DFT results

B7 P1 Ta4 in Pmm2, middle dopant pair / HISS / mean density of states in a window of roughly ±0.4 eV centred on EF 0.286 states/eV per atom
Mg1 Pd4 Sn2 in R-3m, Cu replacing Pd (CuPd) (5-fold site), 1/16 substitution / r2SCAN meta-GGA / mean density of states in a window of roughly ±0.4 eV centred on EF 0.418 states/eV per atom
tetratantalum hafnium pentacarbide in I4/m, B replacing C (BC) (next to 2 Hf and 4 Ta), 1/15 substitution / GGA-PBEsol / mean density of states in a window of roughly ±0.4 eV centred on EF 0.296 states/eV per atom
C5 Ge1 Si5 Sn1 in Pm, Sb replacing Sn (SbSn), 1/4 substitution / r2SCAN+SOC / mean density of states in a window of roughly ±0.4 eV centred on EF 0.092 states/eV per atom